Computed values

Compound  Space group  Functional  Remark  Formation energy [eV/atom]
Sr3Cu2AgZn3  P-62c  LDA  doubtful: it includes the strain energy of another functional's geometry  -0.08
Ga<sub>5</sub>AlN<sub>5</sub>As  P3  LDA  doubtful: it includes the strain energy of another functional's geometry  -0.66
Yb<sub>2</sub>PdPt<sub>5</sub>  I4/mmm  PET-OMat-S (machine-learned potential)  -  -1.06
ordered Ta<sub>1.5</sub>Nb<sub>0.5</sub>NiSi<sub>2</sub>  Cm  RPA@r2SCAN  -  -0.63
HfSn<sub>2</sub>S<sub>5</sub>Se  Cm  r2SCAN+D3(BJ)  -  -0.95
MgRuNiAl  F-43m  optB88-vdW  doubtful: it includes the strain energy of another functional's geometry  -0.40
Y<sub>2</sub>CBrCl  P1  PET-MAD-S 1.6+D3(BJ) (machine-learned potential)  -  -1.80
ordered Rb<sub>0.5</sub>K<sub>0.5</sub>GeH<sub>3</sub>  Pm  GAM  -  -0.10
Pt<sub>2</sub>NiGe<sub>4</sub>  R-3m  SOGGA  doubtful: it includes the strain energy of another functional's geometry  -0.37
ordered ScSn<sub>2.5</sub>Ge<sub>0.5</sub>  Amm2  PBEsol  -  -0.33
Pt<sub>4</sub>CuAl<sub>3</sub>  Fmmm  r2SCAN  -  -0.91
Ti<sub>2</sub>Rh<sub>8</sub>Zn<sub>3</sub>InGa<sub>2</sub>  I4/mmm  r2SCAN  -  -0.74